Simulation summary

PdAgF4 (C2/m) by PBEsol+DMFT => largest lasting moment of a d shell in the paramagnet 1.573 μB, largest instantaneous moment of a d shell 1.716 μB
FePd4Co2Pt2 (C2/m) by PBEsol+DMFT => largest lasting moment of a d shell in the paramagnet 2.926 μB, largest instantaneous moment of a d shell 3.043 μB
MoSi3C4 (Pmm2) by PBEsol+DMFT => largest lasting moment of a d shell in the paramagnet 0.389 μB, largest instantaneous moment of a d shell 1.797 μB
MnPt2Zn8(010) surface (Immm, #71), 3.5 Å thick layer by PBEsol+DMFT (remark: not the ground state) => largest lasting moment of a d shell in the paramagnet 3.844 μB, largest instantaneous moment of a d shell 3.883 μB
LaCo2AsN (Cmcm), (100) surface, 5.6 Å film by PBEsol+DMFT => largest lasting moment of a d shell in the paramagnet 0.676 μB, largest instantaneous moment of a d shell 1.608 μB, mass enhancement of the quasiparticles 1.887
NiZnAs (F-43m, #216) by PBEsol+DMFT => largest lasting moment of a d shell in the paramagnet 0.049 μB, largest instantaneous moment of a d shell 0.944 μB
FeAg3F7 (Cmmm, #65), Br at the F position (2-fold site), 14.3% Br-doped by PBEsol+DMFT (remark: not the ground state) => largest lasting moment of a d shell in the paramagnet 4.764 μB, largest instantaneous moment of a d shell 4.786 μB
MnFe2Ni3 (Amm2, #38) by PBEsol+DMFT => largest lasting moment of a d shell in the paramagnet 2.592 μB, largest instantaneous moment of a d shell 3.070 μB